Calculated properties

r2SCAN meta-GGA predicts that ZnTe:Sb (F-43m, [Sb] = 1.1×10²¹ cm⁻³, 6.25% of the Te sublattice) (ordered doping with neutral centers, lattice parameters constrained to undoped r2SCAN+rVV10 values, excluding spin-orbit coupling) (remark: not checked against measurements) has an unfolded spectral weight at the Fermi level of 67 %, a Sb band character at EF of 20 % and a site-projected band weight at the Fermi surface (replaced atom, before doping) of 5.2 %. r2SCAN on r2SCAN+rVV10 geometries gives 2H-WSe2 (P63/mmc) doped on the W site to V/(V + W) = 12.5% (2.0×10²¹ cm⁻³) (ordered uncharged dopants in a bulk layered crystal, r2SCAN+rVV10-optimized lattice of the undoped material, spin-orbit effects ignored) (remark: not checked against measurements) an unfolded spectral weight at the Fermi level of 80 %, a V band character at EF of 25 % and a site-projected band weight at the Fermi surface (replaced atom, before doping) of 9.4 %. LAK on r2SCAN geometries predicts that crystalline Si3Ge (P-4m2) with 3.8×10²⁰ cm⁻³ of Tl impurities at 3.12% Ge-site occupancy (ordered alloy supercell, periodic charge-neutral doping, pristine r2SCAN lattice constants, SOC not included) (remark: not checked against measurements) has an unfolded spectral weight at the Fermi level of 63 %, a Tl band character at EF of 11 % and a site-projected band weight at the Fermi surface (replaced atom, before doping) of 1.1 %. TASK on r2SCAN geometries predicts that Si3Ge (P-4m2) with Tl on 12.5% of the Ge sites (1.5×10²¹ cm⁻³) (ordered alloy, periodic array of neutral dopants, at the undoped r2SCAN lattice, no spin-orbit coupling) (remark: not checked against measurements) has an unfolded spectral weight at the Fermi level of 63 %, a Tl band character at EF of 14 % and a site-projected band weight at the Fermi surface (replaced atom, before doping) of 4.3 %. r2SCAN meta-GGA predicts that In2O3 (Ia-3) with Ce on 3.12% of the In sites (9.5×10²⁰ cm⁻³) (periodic array of neutral dopants, site beside 6 O, at the undoped r2SCAN lattice, site symmetry 2, no spin-orbit coupling) (remark: not checked against measurements; another form is close in energy, and other methods may prefer it; dopant states pin the Fermi level, so the carrier count is an estimate) has a spectral weight kept by the unfolded band (conduction band, at the level that 0.5 electrons per dopant would reach) of 74 %, a share of the band on Ce (conduction band, at the level that 0.5 electrons per dopant would reach) of 15 % and a share of the band on the replaced atom before doping (conduction band, at the level that 0.5 electrons per dopant would reach) of 1.8 %. LAK on r2SCAN geometries predicts that tin-doped InAs (F-43m) with a dopant concentration of 5.6×10²⁰ atoms/cm³ (3.12% of the arsenic replaced) (ordered doping with neutral centers, lattice parameters constrained to undoped r2SCAN+rVV10 values, excluding spin-orbit coupling) (remark: not checked against measurements) has an unfolded spectral weight at the Fermi level of 59 %, a Sn band character at EF of 18 % and a site-projected band weight at the Fermi surface (replaced atom, before doping) of 2.3 %.